Computed values

| Crystal | Symmetry | Theory | Remark | Result |
|---|---|---|---|---|
| OsTeSe | Pmn2₁ | r2SCAN | - | direction-averaged hole mass mh (harmonic mean) 0.749 mₑ |
| BeS₂ | Pa3̄ | r2SCAN | without LO-TO splitting | top zone-centre optical mode 517 cm-1 |